We ran r²SCAN+D3(BJ) on K3NbO8 (space group I-42m, No. 121) (remark: doubtful: it includes the strain energy of another functional's geometry) and found that its formation energy from the elements is -1.6 eV atom⁻¹.